Task: estimate the HSE06 result for Co incorporated on the Pt sublattice (site 4 of 4) in La₇RuPt₄ in No. 8 (1/12 substitution) (remark: doubtful: it includes the strain energy of another functional's geometry).
Answer: energy of substitution 3.23 eV

Q: What does r2SCAN give for the (010) facet of TiMo₃ in No. 65 (film thickness 11.2 Å)?
A: The WF is 4.54 eV.

Q: What does HSEsol give for a neutral F-site vacancy (site 3 of 5) in BaAgF₅ in No. 2 (28-atom supercell)?
A: The M_tot per cell is 1 μ_B.

Q: What does HSE06 give for Bi incorporated on the Se sublattice (site 2 of 3) in monoclinic gallium sesquiselenide (1/30 substitution) (remark: doubtful: it includes the strain energy of another functional's geometry)?
A: The energy of substitution is 2.25 eV.

Q: What does HSE06 give for Sn incorporated on the Y sublattice in Y₂C₃N₆ in No. 12 (1/6 substitution)?
A: The energy of substitution is 7.29 eV.

Task: estimate the MACE-MPA-0 (machine-learned potential) result for La₂Cu₂O₅ in No. 12.
Answer: bulk modulus B0 114 GPa

Task: estimate the HSE06 result for L12 VIr₃ (remark: doubtful: it includes the strain energy of another functional's geometry).
Answer: formation energy from the elements -0.59 eV atom⁻¹

Task: estimate the MACE-MPA-0 (machine-learned potential) result for a neutral Zn-site vacancy (site 2 of 3) in HgZn₃Te₄ in No. 6 (supercell size: 32 atoms, reference: pure elements).
Answer: energy of formation 1.62 eV